Computed values

- NaTl2InCl4 [P2/m]: r2SCAN+rVV10 shifted to the HSE06 gap refractive index at long wavelengths 2.09, electronic permittivity 4.37, refractive index at 589 nm 2.29, birefringence at long wavelengths 0.022, birefringence at 589 nm 0.048, onset of direct absorption at 1 per μm 2.19 eV
- tetragonal tetrathallium mercury hexaiodide [P4/mnc]: r2SCAN+rVV10 shifted to the HSE06 gap refractive index at long wavelengths 2.54, electronic permittivity 6.44, refractive index at 589 nm 2.81, birefringence at long wavelengths 0.143, birefringence at 589 nm 0.184, onset of direct absorption at 1 per μm 2.26 eV
- rhombohedral RbBiCo2Cl8 [R-3]: r2SCAN+U+rVV10 shifted to the HSE06 gap refractive index at long wavelengths 1.87, electronic permittivity 3.51, refractive index at 589 nm 1.93, birefringence at long wavelengths 0.021, birefringence at 589 nm 0.026, Abbe number 23
- tetragonal YPaGe2O8 [I-4m2]: r2SCAN shifted to the HSE06 gap refractive index at long wavelengths 1.92, electronic permittivity 3.69, refractive index at 589 nm 1.96, birefringence at long wavelengths 0.081, birefringence at 589 nm 0.087, Abbe number 34
- triclinic CdNi2AsO6 [P1]: r2SCAN+U shifted to the HSE06 gap refractive index at long wavelengths 2.36, electronic permittivity 5.57, refractive index at 589 nm 3.22, birefringence at long wavelengths 0.435, birefringence at 589 nm 1.452, onset of direct absorption at 1 per μm 2.09 eV
- triclinic C10H23N2O2PS2 [P-1]: r2SCAN+rVV10 shifted to the HSE06 gap refractive index at long wavelengths 1.63, electronic permittivity 2.65, refractive index at 589 nm 1.65, birefringence at long wavelengths 0.111, birefringence at 589 nm 0.127, Abbe number 36
- orthorhombic NiGeS3 [Amm2]: r2SCAN+rVV10 shifted to the HSE06 gap refractive index at long wavelengths 2.36, electronic permittivity 5.57, refractive index at 589 nm 2.56, birefringence at long wavelengths 0.372, birefringence at 589 nm 0.447, onset of direct absorption at 1 per μm 2.34 eV
- tetragonal CaMg30NiO32 [P4/mmm]: r2SCAN+U shifted to the HSE06 gap refractive index at long wavelengths 1.70, electronic permittivity 2.88, refractive index at 589 nm 1.71, birefringence at long wavelengths 0.001, birefringence at 589 nm 0.001, Abbe number 66
- K4Cu4OCl10 [C2/c]: r2SCAN shifted to the HSE06 gap refractive index at long wavelengths 1.73, electronic permittivity 3.00, refractive index at 589 nm 1.79, birefringence at long wavelengths 0.017, birefringence at 589 nm 0.026, Abbe number 13
- CsRbPtH2 [R3m]: r2SCAN+rVV10 shifted to the HSE06 gap refractive index at long wavelengths 1.90, electronic permittivity 3.61, refractive index at 589 nm 2.01, birefringence at long wavelengths 0.098, birefringence at 589 nm 0.154, Abbe number 10
- monoclinic LiV2(PO4)3: r2SCAN+U shifted to the HSE06 gap refractive index at long wavelengths 1.92, electronic permittivity 3.68, refractive index at 589 nm 2.01, birefringence at long wavelengths 0.085, birefringence at 589 nm 0.099, onset of direct absorption at 1 per μm 2.74 eV
- CsAgNpSe3 [Cmcm]: r2SCAN+rVV10 shifted to the HSE06 gap refractive index at long wavelengths 2.51, electronic permittivity 6.32, refractive index at 589 nm 3.18, birefringence at long wavelengths 0.340, birefringence at 589 nm 1.326, onset of direct absorption at 1 per μm 1.83 eV
- orthorhombic CsMgZn3As2P [Pmm2]: r2SCAN shifted to the HSE06 gap refractive index at long wavelengths 2.94, electronic permittivity 8.62, refractive index at 589 nm 3.36, birefringence at long wavelengths 0.108, birefringence at 589 nm 0.229, onset of direct absorption at 1 per μm 1.99 eV
- antifluorite potassium polonide: r2SCAN+rVV10 shifted to the HSE06 gap refractive index at long wavelengths 1.98, electronic permittivity 3.92, refractive index at 589 nm 2.18, onset of direct absorption at 1 per μm 2.41 eV, calculated onset above band gap 0.05 eV, onset of direct absorption at 10 per μm 3.15 eV
- rhombohedral CaSc2TiO6 [R3]: r2SCAN shifted to the HSE06 gap refractive index at long wavelengths 2.03, electronic permittivity 4.14, refractive index at 589 nm 2.08, birefringence at long wavelengths 0.059, birefringence at 589 nm 0.064, Abbe number 32
- tetragonal RbTlI2 [P4/mmm]: r2SCAN shifted to the HSE06 gap + SOC refractive index at long wavelengths 2.24, electronic permittivity 5.00, refractive index at 589 nm 2.43, birefringence at long wavelengths 0.009, birefringence at 589 nm 0.037, onset of direct absorption at 1 per μm 2.55 eV
- rhombohedral BaB2S4 [R-3]: r2SCAN+rVV10 shifted to the HSE06 gap refractive index at long wavelengths 2.09, electronic permittivity 4.38, refractive index at 589 nm 2.18, birefringence at long wavelengths 0.362, birefringence at 589 nm 0.422, Abbe number 17
- triclinic Ni(UO2)2(AsO4)2·12H2O [P-1]: r2SCAN+U+rVV10 shifted to the HSE06 gap refractive index at long wavelengths 1.60, electronic permittivity 2.56, refractive index at 589 nm 1.62, birefringence at long wavelengths 0.083, birefringence at 589 nm 0.082, Abbe number 50
- triclinic C8H8Cu3Na2O16 [P-1]: r2SCAN+rVV10 shifted to the HSE06 gap refractive index at long wavelengths 1.60, electronic permittivity 2.57, refractive index at 589 nm 1.63, birefringence at long wavelengths 0.054, birefringence at 589 nm 0.057, Abbe number 28
- monoclinic C4H10SeSn [P21/c]: r2SCAN+rVV10 shifted to the HSE06 gap refractive index at long wavelengths 1.80, electronic permittivity 3.23, refractive index at 589 nm 1.83, birefringence at long wavelengths 0.084, birefringence at 589 nm 0.095, Abbe number 31
- Sr2BiTaO6 [P4mm]: r2SCAN shifted to the HSE06 gap refractive index at long wavelengths 2.11, electronic permittivity 4.47, refractive index at 589 nm 2.21, birefringence at long wavelengths 0.128, birefringence at 589 nm 0.204, Abbe number 14
- tetragonal CsIn4Br5 [I4/mmm]: r2SCAN+rVV10 shifted to the HSE06 gap refractive index at long wavelengths 2.22, electronic permittivity 4.91, refractive index at 589 nm 2.47, birefringence at long wavelengths 0.002, birefringence at 589 nm 0.061, onset of direct absorption at 1 per μm 2.25 eV
- RaTcF6 [R-3m]: r2SCAN shifted to the HSE06 gap refractive index at long wavelengths 1.60, electronic permittivity 2.55, refractive index at 589 nm 1.61, birefringence at long wavelengths 0.017, birefringence at 589 nm 0.018, Abbe number 60
- monoclinic BiSiF7 [P21]: r2SCAN shifted to the HSE06 gap refractive index at long wavelengths 1.55, electronic permittivity 2.41, refractive index at 589 nm 1.57, birefringence at long wavelengths 0.016, birefringence at 589 nm 0.016, Abbe number 59